Calculations on VW6Mo (Cmmm, no. 65) with DFT-r2SCAN yield an absorption of a small sphere in water (400 to 700 nm) of 11 μm²/μm³ and an absorption of a small sphere in water (700 to 1350 nm) of 4.2 μm²/μm³.

With DFT-r2SCAN, we obtain for Zr6Ga3C2N (C2/m) an absorption of a small sphere in water (400 to 700 nm) of 15 μm²/μm³ and an absorption of a small sphere in water (700 to 1350 nm) of 4.8 μm²/μm³.

Calculations on BaCu2In (P63/mmc, no. 194) with DFT-r2SCAN yield an absorption of a small sphere in water (400 to 700 nm) of 33 μm²/μm³ and an absorption of a small sphere in water (700 to 1350 nm) of 5.9 μm²/μm³.

With DFT-r2SCAN, we obtain for Sr2Zn7Si (P-4m2, no. 115) an absorption of a small sphere in water (400 to 700 nm) of 20 μm²/μm³ and an absorption of a small sphere in water (700 to 1350 nm) of 5.3 μm²/μm³.

Calculations on Ti3Rh2Zn3 (P-62m) with DFT-r2SCAN yield an absorption of a small sphere in water (400 to 700 nm) of 14 μm²/μm³ and an absorption of a small sphere in water (700 to 1350 nm) of 4.6 μm²/μm³.

Calculations on Pd4CuZn8 (Pmm2, no. 25) with DFT-r2SCAN yield an absorption of a small sphere in water (400 to 700 nm) of 20 μm²/μm³ and an absorption of a small sphere in water (700 to 1350 nm) of 3.9 μm²/μm³.

With DFT-r2SCAN, we obtain for La2Pt4Ga3Sb (P-4m2) an absorption of a small sphere in water (400 to 700 nm) of 23 μm²/μm³ and an absorption of a small sphere in water (700 to 1350 nm) of 5.6 μm²/μm³.

With DFT-r2SCAN, we obtain for NiCu3 (Cmmm) an absorption of a small sphere in water (400 to 700 nm) of 21 μm²/μm³ and an absorption of a small sphere in water (700 to 1350 nm) of 3.6 μm²/μm³.

Calculations on Cu3Au8Al2 (Cmmm, no. 65) with DFT-r2SCAN yield an absorption of a small sphere in water (400 to 700 nm) of 24 μm²/μm³ and an absorption of a small sphere in water (700 to 1350 nm) of 1.2 μm²/μm³.

With DFT-r2SCAN, we obtain for LaRhPN (P4/nmm, no. 129) an absorption of a small sphere in water (400 to 700 nm) of 11 μm²/μm³ and an absorption of a small sphere in water (700 to 1350 nm) of 9.7 μm²/μm³.

With DFT-r2SCAN, we obtain for Ba2ScPt4Ga3 (P-4m2, no. 115) an absorption of a small sphere in water (400 to 700 nm) of 23 μm²/μm³ and an absorption of a small sphere in water (700 to 1350 nm) of 6.8 μm²/μm³.

With DFT-r2SCAN, we obtain for BaSr3Ag4 (Im-3m, no. 229) an absorption of a small sphere in water (400 to 700 nm) of 26 μm²/μm³ and an absorption of a small sphere in water (700 to 1350 nm) of 18 μm²/μm³.

Calculations on La2Ir3PtGe4 (P-4m2) with DFT-r2SCAN yield an absorption of a small sphere in water (400 to 700 nm) of 19 μm²/μm³ and an absorption of a small sphere in water (700 to 1350 nm) of 5.4 μm²/μm³.

Calculations on La2Pd2SbAs (P-6m2, no. 187) with DFT-r2SCAN yield an absorption of a small sphere in water (400 to 700 nm) of 14 μm²/μm³ and an absorption of a small sphere in water (700 to 1350 nm) of 2.2 μm²/μm³.

With r2SCAN+rVV10, we obtain for Ca4Pt (Cmce, no. 64) an absorption of a small sphere in water (400 to 700 nm) of 63 μm²/μm³ and an absorption of a small sphere in water (700 to 1350 nm) of 6.0 μm²/μm³.

Calculations on Ta5NbMn4 (P4/mmm) with DFT-r2SCAN yield an absorption of a small sphere in water (400 to 700 nm) of 8.3 μm²/μm³ and an absorption of a small sphere in water (700 to 1350 nm) of 3.6 μm²/μm³.

With DFT-r2SCAN, we obtain for Mg6Pd2Sn (Immm, no. 71) an absorption of a small sphere in water (400 to 700 nm) of 16 μm²/μm³ and an absorption of a small sphere in water (700 to 1350 nm) of 3.1 μm²/μm³.

Calculations on Mn2TiGa (P4/mmm) with DFT-r2SCAN yield an absorption of a small sphere in water (400 to 700 nm) of 15 μm²/μm³ and an absorption of a small sphere in water (700 to 1350 nm) of 4.5 μm²/μm³.

With DFT-r2SCAN, we obtain for BaPtAgSn2 (P4/nmm, no. 129) an absorption of a small sphere in water (400 to 700 nm) of 29 μm²/μm³ and an absorption of a small sphere in water (700 to 1350 nm) of 6.5 μm²/μm³.

Calculations on W2RuB2 (Pnnm, no. 58) with DFT-r2SCAN yield an absorption of a small sphere in water (400 to 700 nm) of 11 μm²/μm³ and an absorption of a small sphere in water (700 to 1350 nm) of 3.7 μm²/μm³.

Calculations on Ca3Zn4Si4 (Immm) with DFT-r2SCAN yield an absorption of a small sphere in water (400 to 700 nm) of 8.7 μm²/μm³ and an absorption of a small sphere in water (700 to 1350 nm) of 3.2 μm²/μm³.

With DFT-r2SCAN, we obtain for Sr2PdAu3 (Pmm2, no. 25) an absorption of a small sphere in water (400 to 700 nm) of 20 μm²/μm³ and an absorption of a small sphere in water (700 to 1350 nm) of 12 μm²/μm³.

With DFT-r2SCAN, we obtain for La3RhPd2In3 (P-62m, no. 189) an absorption of a small sphere in water (400 to 700 nm) of 18 μm²/μm³ and an absorption of a small sphere in water (700 to 1350 nm) of 6.9 μm²/μm³.

Calculations on CaScZnGa (F-43m, no. 216) with DFT-r2SCAN yield an absorption of a small sphere in water (400 to 700 nm) of 16 μm²/μm³ and an absorption of a small sphere in water (700 to 1350 nm) of 8.1 μm²/μm³.